When a C atom (bonded to 3 H and C; C-C 1.48 Å) of intact adsorbed acetylacetone (enol) on aminated monoclinic HfO₂(001) (bridging NH₂: 3.8 nm⁻², bridging OH: 3.8 nm⁻²) (adsorbed at an areal density of 0.95/nm²) is calculated with HSE06 ΔSCF on r2SCAN+rVV10 geometries (remark: its lab check passed, but had no case like this; the surface is metastable, as it has a lower form; at best metastable, as a reacted form is lower), the C 1s core ionization energy (relative to the vacuum level of the surface with no adsorbate, calibrated using one experimental peak) is 291.09 eV.

When a C atom (bonded to H and 2 C, and to 3 Mo of the surface) of intact adsorbed MgCp2 on clean Mo(110) surface (adsorbed at an areal density of 0.89/nm²) is calculated with RPBE ΔSCF on r2SCAN+rVV10 geometries (remark: its lab check passed, but had no case like this; partly dissociated, with a bond stretched by over 18%), the C 1s core-level binding energy (CLBE, Fermi-level reference, aligned to one measured peak) is 284.96 eV.

We ran PBEsol ΔSCF on r2SCAN+rVV10 geometries on a C atom (in C4H10AlO; bonded to 3 H and C; one of 2 alike) of the adsorbed product of the step N-H* + AlMe2(OiPr) → N-AlMe(OiPr)* + CH4 on SiO₂(101) (α-cristobalite, 4.9 NH₂ nm⁻²) (adsorbed at an areal density of 0.61/nm²) (remark: its lab check passed, but had no case like this; one of several forms of this termination; the surface is metastable, as it has a lower form; the product may have lower forms) and found that its C 1s core ionization energy (relative to the vacuum level of the surface with no adsorbate, calibrated using one experimental peak) is 288.64 eV.

We ran PBEsol ΔSCF on r2SCAN+rVV10 geometries on a C atom (bonded to 3 H and Si; C-Si 1.83 Å; one of 2 alike) of intact adsorbed SiMe3Cl on bare β-Si3N4(10-10) (coverage 0.76 per nm²) (remark: its lab check passed, but had no case like this; at best metastable, as a reacted form is lower) and found that its C 1s core ionization energy (relative to the vacuum level of the surface with no adsorbate, calibrated using one experimental peak) is 290.15 eV.

We ran r2SCAN ΔSCF on r2SCAN+rVV10 geometries on a C atom (in C5H5; bonded to H and 2 C; C-C 1.39 to 1.43 Å; one of 2 alike) of reacted NiCp2 (split into C5H5Ni (on N) and C5H5 (on Ti)) on clean TiN(100) surface (adsorbed at an areal density of 0.86/nm²) (remark: its lab check passed, but had no case like this; other products may be lower) and found that its C 1s core-level binding energy (CLBE, Fermi-level reference, aligned to one measured peak) is 283.90 eV.

When a C atom (in CH3; bonded to 3 H, and to 3 Co of the surface) of the adsorbed product of the step InMe3 → InMe2* + Me* on clean Co(0001) surface (adsorbed at an areal density of 1.19/nm²) is calculated with RPBE ΔSCF on r2SCAN+rVV10 geometries (remark: its lab check passed, but had no case like this; the product may have lower forms), the C 1s core-level binding energy (CLBE, Fermi-level reference, aligned to one measured peak) is 283.86 eV.

When a C atom (in C6H18N3Ti; bonded to 3 H and N; one of 6 alike) of the adsorbed product of the step Ti(NMe2)4 → Ti(NMe2)3* + NMe2* on bare InP(110) (coverage 0.68 per nm²) is calculated with r2SCAN ΔSCF on r2SCAN+rVV10 geometries (remark: its lab check passed, but had no case like this; the product may have lower forms), the C 1s core ionization energy (relative to the vacuum level of the surface with no adsorbate, calibrated using one experimental peak) is 290.72 eV.

When a C atom (in C5HF6O2; bonded to 3 F and C; one of 2 alike) of reacted hexafluoroacetylacetone (enol) (split into C5HF6O2 (on Y) and H (on O)) on pristine bixbyite-type Y₂O₃(111) (adsorbed at an areal density of 0.52/nm²) is calculated with HSE06 ΔSCF on r2SCAN+rVV10 geometries (remark: its lab check passed, but had no case like this; other products may be lower; less sure, as electrons probably drifted into a level that the hole pulls down), the C 1s core ionization energy (relative to the vacuum level of the surface with no adsorbate, calibrated using one experimental peak) is 298.33 eV.

We ran r2SCAN ΔSCF on r2SCAN+rVV10 geometries on a C atom (bonded to 3 F and C; one of 2 alike) of intact adsorbed hexafluoroacetylacetone (enol) on hydroxylated hexagonal La2O3(0001), with 10.0 OH per nm² (coverage 0.83 per nm²) (remark: its lab check passed, but had no case like this; one of several forms of this termination; the surface is metastable, as it has a lower form; a bond of the surface opens; a little less sure, as it converged slowly) and found that its C 1s core ionization energy (relative to the vacuum level of the surface with no adsorbate, calibrated using one experimental peak) is 295.70 eV.

When a C atom (in CH3O; bonded to 3 H and O) of reacted HCHO (turned into CH3O (with H from the slab, on Si)) on Si0.5Ge0.5(100)-(2×1), with one H on each dimer atom (coverage 0.82 per nm²) is calculated with r2SCAN ΔSCF on r2SCAN+rVV10 geometries (remark: one random arrangement of the alloy; other products may be lower), the C 1s core ionization energy (relative to the vacuum level of the surface with no adsorbate, calibrated using one experimental peak) is 290.89 eV.

When a C atom (in C12H21O2Ti; bonded to 3 H and O; one of 2 alike) of the adsorbed product of the step O-H* + Ti(C5Me5)(OMe)3 → O-Ti(C5Me5)(OMe)2* + MeOH on hydroxylated anatase TiO2(001), with 4.7 terminal OH per nm² (coverage 0.78 per nm²) is calculated with r2SCAN ΔSCF on r2SCAN+rVV10 geometries (remark: its lab check passed, but had no case like this; the real surface's full reconstruction is left out; the product may have lower forms), the C 1s core ionization energy (relative to the vacuum level of the surface with no adsorbate, calibrated using one experimental peak) is 291.45 eV.

When a C atom (in a molecule with no bond to the surface; bonded to O and 3 C; one of 4 alike) of intact adsorbed Hf(OtBu)4 on hydroxylated α-Al₂O₃(0001) surface with 15.3 bridging OH groups per nm² (adsorbed at an areal density of 0.73/nm²) is calculated with PBEsol ΔSCF on r2SCAN+rVV10 geometries (remark: its lab check passed, but had no case like this), the C 1s core ionization energy (relative to the vacuum level of the surface with no adsorbate, calibrated using one experimental peak) is 291.17 eV.

We ran PBEsol ΔSCF on r2SCAN+rVV10 geometries on a C atom (bonded to 3 H and C) of intact adsorbed SiMe3(OEt) on surface-hydroxylated m-ZrO₂(1̄11) (4.5 OH_br/nm²) (adsorbed at an areal density of 0.75/nm²) (remark: its lab check passed, but had no case like this; a bond of the surface opens) and found that its C 1s core ionization energy (relative to the vacuum level of the surface with no adsorbate, calibrated using one experimental peak) is 290.21 eV.

We ran r2SCAN ΔSCF on r2SCAN+rVV10 geometries on a C atom (in a molecule with no bond to the surface; bonded to 3 H and N; C-N 1.44 Å; one of 8 alike) of intact adsorbed Ta(NMe2)5 on clean NiAl(110) surface (adsorbed at an areal density of 1.08/nm²) (remark: its lab check passed, but had no case like this) and found that its C 1s core-level binding energy (CLBE, Fermi-level reference, aligned to one measured peak) is 284.75 eV.

When a C atom (bonded to 3 H and Si; one of 3 alike) of intact adsorbed SiHMe3 on bare Ge(100) p(2×2) surface with tilted dimers (adsorbed at an areal density of 0.78/nm²) is calculated with PBEsol ΔSCF on r2SCAN+rVV10 geometries (remark: its lab check passed, but had no case like this), the C 1s core ionization energy (relative to the vacuum level of the surface with no adsorbate, calibrated using one experimental peak) is 289.15 eV.

When a C atom (bonded to 2 F and C, and to Al of the surface; one of 2 alike) of intact adsorbed hexafluorobutadiene on clean Al(111) surface (adsorbed at an areal density of 0.91/nm²) is calculated with r2SCAN ΔSCF on r2SCAN+rVV10 geometries (remark: its lab check passed, but had no case like this; at best metastable, as a reacted form is lower), the C 1s core-level binding energy (CLBE, Fermi-level reference, aligned to one measured peak) is 287.70 eV.

When a C atom (in C5H5Mg; bonded to H, 2 C and Mg; one of 5 alike) of reacted MgCp2 (split into C5H5Mg (on Pd) and C5H5 (on Pd)) on clean Pd(111) surface (adsorbed at an areal density of 0.95/nm²) is calculated with RPBE ΔSCF on r2SCAN+rVV10 geometries (remark: its lab check passed, but had no case like this; other products may be lower; a charge-transfer final state, so the main line may lie higher), the C 1s core-level binding energy (CLBE, Fermi-level reference, aligned to one measured peak) is 284.06 eV.

When a C atom (in C2H6N; bonded to 3 H and N; one of 2 alike) of the adsorbed product of the step SiMe3(NMe2) → SiMe3* + NMe2* on bare Re(0001) (coverage 0.95 per nm²) is calculated with r2SCAN ΔSCF on r2SCAN+rVV10 geometries (remark: its lab check passed, but had no case like this; the product may have lower forms), the C 1s core-level binding energy (CLBE, Fermi-level reference, aligned to one measured peak) is 285.26 eV.

When a C atom (in C2H6Si; bonded to 3 H and Si; one of 2 alike) of the adsorbed product of the step SiMe3* → SiMe2* + Me* (earlier: SiMe3(NMe2) dissociates at its bond to NMe2) on bare Rh(111) (coverage 1.01 per nm²) is calculated with r2SCAN ΔSCF on r2SCAN+rVV10 geometries (remark: its lab check passed, but had no case like this; the product may have lower forms), the C 1s core-level binding energy (CLBE, Fermi-level reference, aligned to one measured peak) is 283.58 eV.

When a C atom (bonded to 2 H, N and C; C-N 1.39 Å, C-C 1.51 Å) of intact adsorbed SiH3(NEt2) on (2×2)-O_fcc/Ir(111) at θ_O = 0.25 (adsorbed at an areal density of 0.98/nm²) is calculated with PBEsol ΔSCF on r2SCAN+rVV10 geometries (remark: its lab check passed, but had no case like this; at best metastable, as a reacted form is lower), the C 1s core-level binding energy (CLBE, Fermi-level reference, aligned to one measured peak) is 284.88 eV.

We ran r2SCAN ΔSCF on r2SCAN+rVV10 geometries on a C atom (in C9H24N3Ti; bonded to 3 H and N; C-N 1.47 Å; one of 2 alike) of reacted Ti(NEtMe)4 (split into C9H24N3Ti (on Si and Ti) and C3H8N (on Ti)) on clean (001)-oriented C54 TiSi₂ surface (adsorbed at an areal density of 0.64/nm²) (remark: its lab check passed, but had no case like this; the thin slab distorts; the surface is metastable, as it has a lower form; other products may be lower) and found that its C 1s core-level binding energy (CLBE, Fermi-level reference, aligned to one measured peak) is 285.45 eV.

When a C atom (in C5HF6O2; bonded to 3 F and C; one of 2 alike) of reacted hexafluoroacetylacetone (enol) (split into C5HF6O2 (on Cu) and H (on O)) on bare Cu2O(111) (coverage 0.81 per nm²) is calculated with r2SCAN ΔSCF on r2SCAN+rVV10 geometries (remark: its lab check passed, but had no case like this; another termination may be more stable; the surface is metastable, as it has a lower form; includes a rearrangement of the slab; other products may be lower; less sure, as electrons probably drifted into a level that the hole pulls down), the C 1s core ionization energy (relative to the vacuum level of the surface with no adsorbate, calibrated using one experimental peak) is 297.35 eV.

We ran HSE06 ΔSCF on r2SCAN+rVV10 geometries on a C atom (bonded to O and 2 C; one of 2 alike) of intact adsorbed acetylacetone (enol) on fluorinated wurtzite ZnO(10-10), with 11.9 F per nm² (coverage 0.75 per nm²) (remark: its lab check passed, but had no case like this; the surface is metastable, as it has a lower form; at best metastable, as a reacted form is lower; a bond of the surface opens; less sure, as electrons probably drifted into a level that the hole pulls down) and found that its C 1s core ionization energy (relative to the vacuum level of the surface with no adsorbate, calibrated using one experimental peak) is 294.27 eV.

We ran r2SCAN ΔSCF on r2SCAN+rVV10 geometries on a C atom (bonded to 3 C and As) of intact adsorbed AsH2(tBu) on clean Cu(111) surface (adsorbed at an areal density of 1.14/nm²) (remark: its lab check passed, but had no case like this; the hole is probably overscreened in this small cell) and found that its C 1s core-level binding energy (CLBE, Fermi-level reference, aligned to one measured peak) is 285.14 eV.

When a C atom (in C4H11O3P; bonded to 2 H and 2 C; C-C 1.52 to 1.53 Å) of reacted BuPO3H2 (bonded to the surface, from which Cl came loose) on (2×1)-reconstructed Si(100) surface with each dimer atom capped by one Cl (adsorbed at an areal density of 0.42/nm²) is calculated with HSE06 ΔSCF on r2SCAN+rVV10 geometries (remark: its lab check passed, but had no case like this; other products may be lower), the C 1s core ionization energy (relative to the vacuum level of the surface with no adsorbate, calibrated using one experimental peak) is 290.38 eV.

We ran PBEsol ΔSCF on r2SCAN+rVV10 geometries on a C atom (in C2H5O; bonded to 3 H and C) of the adsorbed product of the step OH* + EtOH → OEt* + H2O on hydroxylated rutile SnO₂(110) with terminal OH groups at 4.7 per nm² and bridging OH groups at 4.7 per nm² (adsorbed at an areal density of 0.78/nm²) (remark: its lab check passed, but had no case like this; the product may have lower forms) and found that its C 1s core ionization energy (relative to the vacuum level of the surface with no adsorbate, calibrated using one experimental peak) is 289.71 eV.

When a C atom (in C6H5CoO; bonded to O and Co, and to 3 Ni of the surface) of the adsorbed product of the step CoCp(CO)2 → Co(C5H5)(CO)* + CO* on clean Ni(111) surface (adsorbed at an areal density of 1.20/nm²) is calculated with RPBE ΔSCF on r2SCAN+rVV10 geometries (remark: its lab check passed, but had no case like this; the product may have lower forms), the C 1s core-level binding energy (CLBE, Fermi-level reference, aligned to one measured peak) is 285.20 eV.

We ran PBEsol ΔSCF on r2SCAN+rVV10 geometries on a C atom (in C2H5S; bonded to 3 H and C) of reacted EtSH (split into C2H5S (on Ti) and H (on Ti)) on clean Ti(0001) surface (adsorbed at an areal density of 0.84/nm²) (remark: its lab check passed, but had no case like this; other products may be lower) and found that its C 1s core-level binding energy (CLBE, Fermi-level reference, aligned to one measured peak) is 285.26 eV.

We ran r2SCAN ΔSCF on r2SCAN+rVV10 geometries on a C atom (bonded to H and 2 C, and to 3 W of the surface) of intact adsorbed ZrCp(NMe2)3 on clean W(110) surface (adsorbed at an areal density of 0.88/nm²) (remark: its lab check passed, but had no case like this; partly dissociated, with a bond stretched by over 18%) and found that its C 1s core-level binding energy (CLBE, Fermi-level reference, aligned to one measured peak) is 284.67 eV.

When a C atom (in a molecule with no bond to the surface; bonded to 3 H and C; one of 2 alike) of intact adsorbed Ru(EtCp)2 on clean MgO(100) surface (adsorbed at an areal density of 0.71/nm²) is calculated with r2SCAN ΔSCF on r2SCAN+rVV10 geometries (remark: its lab check passed, but had no case like this), the C 1s core ionization energy (relative to the vacuum level of the surface with no adsorbate, calibrated using one experimental peak) is 289.50 eV.

When a C atom (bonded to O and Co, and to N of the surface) of intact adsorbed CoCp(CO)2 on clean AlN(101̄0) surface (adsorbed at an areal density of 1.08/nm²) is calculated with PBEsol ΔSCF on r2SCAN+rVV10 geometries (remark: its lab check passed, but had no case like this; less sure, as electrons probably drifted into a level that the hole pulls down), the C 1s core ionization energy (relative to the vacuum level of the surface with no adsorbate, calibrated using one experimental peak) is 292.13 eV.

When a C atom (bonded to 2 H, C and Si) of intact adsorbed (3-aminopropyl)triethoxysilane on Ru(0001)-(2×2) with 0.25 ML of O in hcp sites (adsorbed at an areal density of 0.57/nm²) is calculated with r2SCAN ΔSCF on r2SCAN+rVV10 geometries (remark: its lab check passed, but had no case like this), the C 1s core-level binding energy (CLBE, Fermi-level reference, aligned to one measured peak) is 284.80 eV.